Computed values

When diffusion of the pair of substitutional O and a vacancy on N sites along the (10-12) twin boundary in WC-type TaN is calculated with GGA-PBEsol (remark: not checked against measurements; not relaxed in its magnetic state), the E_seg relative to the same defect in bulk TaN (negative = bound) is -2.88 eV.